First-principles data

O-precovered W(110) (θ = 0.5 ML, threefold hollows, 2×1 structure), tricarbonyl(trimethylenemethane)ruthenium adsorbed on a full inhibitor layer of aniline (bound by aniline → C6H6N* + ½ H2; 3.5 per nm²), 1.70 nm² surface unit cell; rev-vdW-DF2//r2SCAN+rVV10 (remark: not checked against measurements); energy of molecular adsorption, with negative values meaning bound -0.37 eV
a-HfO2 (6.7 OH/nm²), tetrakis(dimethylamido)hafnium adsorbed on a full inhibitor layer of FC6H4NH2 (bound by FC6H4NH2 + OH* → C6H5NF* + H2O; 3.3 per nm²), surface cell area 1.19 nm², p = 10 Pa; transition-state theory on HSE06-D3(BJ)//r2SCAN+rVV10 (remark: not checked against measurements; one patch of a glass that a learned potential made; with estimated vibrations); log10 of the equilibrium fractional coverage by the intact molecule at 250 °C, ignoring reactions -7.9
Cu (111), bare, reaction [C4H9S]* + Ru(C6H6)(chd) → [C4H9S]Ru(C6H6)* + chd (Ru(C6H6)(chd) = (benzene)(1,3-cyclohexadiene)ruthenium) at a full inhibitor layer of butanethiol (bound by BuSH → C4H9S* + ½ H2; 6.1 per nm²), 1.48 nm² surface unit cell; r2SCAN+rVV10 (remark: not checked against measurements; from a constrained structure, not a true saddle); ETS relative to the separated reactants 7.64 eV; transition-state energy relative to the adsorbed state 8.02 eV
Ru (0001), bare, reaction Si(OH)(OtBu)3 → C12H27O4Si* + H* (by O-H scission; Si(OH)(OtBu)3 = tris(tert-butoxy)(hydroxy)silane) at a full inhibitor layer of aniline (bound by aniline → C6H6N* + ½ H2; 1.9 per nm²), less one molecule per cell,, 1.57 nm² surface unit cell; optB88-vdW//r2SCAN+rVV10 (remark: not checked against measurements; an unconfirmed saddle); ETS relative to the separated reactants -1.79 eV; transition-state energy relative to the adsorbed state 0.04 eV; shift of the transition-state energy by the inhibitor, inhibited less uninhibited surface, each at its best site -0.70 eV